Simulation summary

| Compound | System | Theory | Remark | Result |
|---|---|---|---|---|
| elementary step SiH$_3$F* + * → SiH$_3$* + F* on CoSi$_2$(111) with Si termination | - | rev-vdW-DF2 | not checked against measurements | surface reaction energy ΔE, each adsorbate in its own cell -0.61 eV |
| reaction Ti(CH3CH(CH3)O)2(NH3)* → Ti(CH3CH(CH3)O)(NH3)* + CH3CH(CH3)O* on N/Ti-terminated TiN(100) | - | rev-vdW-DF2 | this method puts whole depositions too far uphill | surface reaction energy ΔE, each adsorbate in its own cell 1.45 eV |
| otherwise clean silicon (001)-2×1 surface with one germanium atom just beneath the site | reaction GeH3* → GeH2* + H* (decomposition of an adsorbed fragment; the group's H moves to a surface Si atom that is two bonds from its site, and its Ge atom bonds to a surface Si atom that is three or more bonds from its site) at the two atoms of one dimer (Si-GeH3 and Si-H), 2.36 nm² simulation cell | HSE06-D3(BJ)//r2SCAN+rVV10 | not checked against measurements | reaction energy to the product, at the best site found -1.02 eV |
| pristine monoclinic HfO$_2$($\bar{1}$11) | etch step *HfBr + HBr(g) → *HfBr-Br + H (on 1 O) (HBr splitting its H-Br bond; once the site has reacted with 1 HBr), in-plane supercell area: 1.31 nm2 | RPBE//r2SCAN+rVV10 | not checked against measurements; other bonds change too; the product isn't quite the equation's | reaction energy referenced to the separated reactants -0.21 eV |
| *MoO(OH) + *H → *MoO + *H$_2$O over Mo/N-terminated β-phase Mo$_2$N(001) | - | RPBE//rev-vdW-DF2 | this method puts whole depositions too far uphill | surface reaction energy ΔE, each adsorbate in its own cell 1.86 eV |
| reaction Ru(C6H6)(tmm)* → Ru(cyclo[CCHCHCHCHCH])(tmm)* + H* on Ru(0001) | tmm: trimethylenemethane | RPBE//rev-vdW-DF2 | this method puts whole depositions too far uphill | surface reaction energy ΔE, each adsorbate in its own cell -1.95 eV |
| WF6 + SiI3 → WF5 + SiFI3 reaction with all species adsorbed on the Si-terminated (112) surface of the tetragonal phase of WSi2 | - | rev-vdW-DF2 | this method puts whole depositions too far uphill | surface reaction energy ΔE, each adsorbate in its own cell 0.18 eV |
| *CH$_3$CCHCCH → *CH$_2$CCHCCH + *H on the Al/Co-terminated CoAl(110) facet | - | RPBE//rev-vdW-DF2 | not checked against measurements | surface reaction energy ΔE, each adsorbate in its own cell -0.15 eV |
| bare W(110) | reaction Hf(MeCp)2Me(OMe) → Hf(MeCp)2(OMe)* + Me* (Hf(MeCp)2Me(OMe) = methoxo(methyl)bis(methylcyclopentadienyl)hafnium) at a full inhibitor layer of (dimethylamino)trimethylsilane (bound by SiMe3(NMe2) → SiC5H14N* + ½ H2; 2.0 per nm²), 1.48 nm² cell | optB88-vdW//r2SCAN+rVV10 | not checked against measurements; a product has no bond to the surface, and might desorb; the inhibitors move aside, over an unknown barrier | ΔE$_r$ for forming the adsorbed products from the non-interacting reactants -0.18 eV |
| methylated amorphous SiO2 (a model of SiOCH), with 2.8 Si-CH3 and 1.4 OH per nm² | reaction O-H* + SiMe3Cl → O-SiMe3* + HCl (SiMe3Cl = chlorotrimethylsilane), 1.45 nm² cell | ωB97M-V//r2SCAN+rVV10 | not checked against measurements; one patch of a glass that a learned potential made; the slab may have a lower form | ΔE$_r$ for forming the adsorbed products from the non-interacting reactants -0.68 eV; reaction energy between isolated reactants and isolated products -0.34 eV; E$_{des}$ of the gaseous product 0.34 eV |
| reaction Si2H6* → 2 SiH3* on Mo/Si-terminated tetragonal MoSi2(110) | - | rev-vdW-DF2 | not checked against measurements; an adsorbate has partly split | surface reaction energy ΔE, each adsorbate in its own cell 0.00 eV |
| the reaction CH2CHCH* → CHCHCH* + H* on Si-terminated TaSi2(10-12) | - | RPBE//rev-vdW-DF2 | not checked against measurements | surface reaction energy ΔE, each adsorbate in its own cell -0.32 eV |
| elementary step NiI$_2$* + * → NiI* + I* on Ni(111) | - | RPBE//rev-vdW-DF2 | this method puts whole depositions too far uphill | surface reaction energy ΔE, each adsorbate in its own cell 0.20 eV |
| hydroxylated monoclinic ZrO2(001), with 7.5 bridging OH per nm² | reaction O-H* + HfCp(NMe2)3 → O-Hf(C5H5)(NMe2)2* + HNMe2 (first ligand exchange), 1.07 nm² cell | RPBE//r2SCAN+rVV10 | not checked against measurements | reaction energy with reactants and products at infinite separation 0.65 eV; E$_{rxn}$ at the preferred site among those considered (non-interacting reactants to non-interacting products) 0.35 eV; energy change on going from infinitely separated reactants to surface-bound products, before any desorb 0.84 eV |
| CH$_3$CH + O → CH$_2$CH + OH reaction with all species adsorbed on Pt(111) | - | r2SCAN+rVV10//rev-vdW-DF2 | not checked against measurements | surface reaction energy ΔE, each adsorbate in its own cell -0.21 eV |
| the reaction Al(CH3)Cl* → Al(CH3)* + Cl* on Al-terminated Al3Ti(110) | - | RPBE//rev-vdW-DF2 | this method puts whole depositions too far uphill | surface reaction energy ΔE, each adsorbate in its own cell 0.19 eV |
| Si(100)-(2×1) surface with every surface dimer terminated by one F per atom | etch step (*Ge)2SiF2 → the surface without it + SiF2(g) (SiF2 leaving; once the site has reacted with 1 F2; Ge in place of two of the site's Si neighbours), in-plane supercell area: 1.18 nm2 | HSE06-D3(BJ)//r2SCAN+rVV10 | r2SCAN+rVV10 missed its lab check on desorption | energy of reaction with the products at infinite separation 2.96 eV; desorption energy of the volatile product 0.55 eV |
| N$_2$H$_4$(ad) → 2 NH$_2$(ad) on Rh(111) (NH precoverage: 4.0 nm⁻²) | periodic surface cell of 1.01 square nanometres | rev-vdW-DF2 | not checked against measurements | surface reaction energy ΔE, each adsorbate in its own cell -1.18 eV |
| elementary step CH$_3$CH$_2$OH* → CH$_3$CH$_2$O* + H* on F-covered Ir(111) with 11.6 preadsorbed F atoms per nm² | periodic surface cell of 1.03 square nanometres | optB88-vdW//rev-vdW-DF2 | not checked against measurements | surface reaction energy ΔE, each adsorbate in its own cell 0.72 eV |
| elementary step SiF$_2$N(CH$_3$)$_2$* + * → SiFN(CH$_3$)$_2$* + F* on NiSi$_2$(111) with Si termination | - | rev-vdW-DF2 | not checked against measurements | surface reaction energy ΔE, each adsorbate in its own cell -0.04 eV |
| the reaction cyclo[CH2CH2CH2CH2CH2]* → cyclo[CH2CH2CH2CH2CH]* + H* on Si-terminated NbSi2(10-12) | - | RPBE//rev-vdW-DF2 | not checked against measurements | surface reaction energy ΔE, each adsorbate in its own cell -0.07 eV |
| elementary step BHCl$_2$* + * → BHCl* + Cl* on Cu(111) | - | rev-vdW-DF2 | not checked against measurements | surface reaction energy ΔE, each adsorbate in its own cell -0.10 eV |
| the reaction SiF4* → SiF3* + F* on Mo(321) | - | optB88-vdW//rev-vdW-DF2 | not checked against measurements | surface reaction energy ΔE, each adsorbate in its own cell -1.73 eV |
| amorphous Al2O3 with 7.2 OH per nm² | reaction O-H* + WF6 → O-WF5* + HF at a full inhibitor layer of bis(dimethylamino)dimethylsilane (bound by SiMe2(NMe2)2 + H* → SiC4H12N* + C2H7N; 1.8 per nm²), less one molecule per cell,, 1.11 nm² cell | HSE06-D3(BJ)//r2SCAN+rVV10 | not checked against measurements; one patch of a glass that a learned potential made; other bonds change too; the slab has a lower form | ΔE$_r$ for forming the adsorbed products from the non-interacting reactants -1.91 eV; reaction energy between isolated reactants and isolated products -1.23 eV |
| RuH(PF$_3$)$_3$* ⟶ RuH(PF$_3$)$_2$* + PF$_3$* dissociation on the mixed Ru/Si-terminated (110) facet of RuSi (CsCl type) | - | r2SCAN+rVV10//rev-vdW-DF2 | this method puts whole depositions too far uphill | surface reaction energy ΔE, each adsorbate in its own cell -0.06 eV |
| amorphous TiO$_2$ with 4.1 OH/nm² | reaction OH* + BuPO3H2 → O2P(OH)Bu* + H2O (BuPO3H2 = butylphosphonic acid), 1.46 nm² periodic slab model | optB88-vdW//r2SCAN+rVV10 | not checked against measurements; one patch of a glass that a learned potential made; other bonds change too; the path is probably at a poor site | ΔE$_r$ for forming the adsorbed products from the non-interacting reactants -1.65 eV; reaction energy between isolated reactants and isolated products -1.37 eV; E$_{des}$ of the gaseous product 0.27 eV |
| the reaction Cu(Cp)* → Cu* + (Cp)* on Al-terminated θ-CuAl2(001) | - | optB88-vdW//rev-vdW-DF2 | this method puts whole depositions too far uphill; the surface itself rearranges | surface reaction energy ΔE, each adsorbate in its own cell 0.04 eV |
| the reaction Ni(CH3N(CH3)CH2CHN(CH3)CH3)Cl2* → NiCl2* + CH3N(CH3)CH2CHN(CH3)CH3* on Ni-terminated δ-Ni2Si(100) (axes b < a < c) | - | optB88-vdW//rev-vdW-DF2 | this method puts whole depositions too far uphill | surface reaction energy ΔE, each adsorbate in its own cell -0.36 eV |
| Ta(NH)F$_5$* → Ta(NH)F$_4$* + F* on the N-terminated ε-TaN(10$\bar{1}$1) surface | - | rev-vdW-DF2 | this method puts whole depositions too far uphill | surface reaction energy ΔE, each adsorbate in its own cell -1.21 eV |
| reaction Al(CH3CH(CH2)CH3)2(N(CH3)2)* → Al(CH3CH(CH2)CH3)2* + N(CH3)2* on Al-terminated Al3Ta(110) | - | r2SCAN+rVV10//rev-vdW-DF2 | this method puts whole depositions too far uphill | surface reaction energy ΔE, each adsorbate in its own cell 0.32 eV |
| organosilicate glass (SiCOH) with one methyl group to each Si (modelled as Si22C22O33H66) | reaction Si-O + HF → Si-F + H-O of one molecule with one Si-O bond, lowest found in a search over such bonds | r2SCAN+rVV10 | this method missed its lab check on reaction energies; the glass is a bond-switching model | product-state energy with the free molecule plus empty glass as the zero of energy (negative = more stable) -0.82 eV |
| dissociation of Al(Me-amd)Cl$_2$* to Al(Me-amd)Cl* and Cl* on Al/Ni-terminated NiAl(110) | Me-amd: N,N'-dimethylacetamidinate | rev-vdW-DF2 | this method puts whole depositions too far uphill | surface reaction energy ΔE, each adsorbate in its own cell 0.25 eV |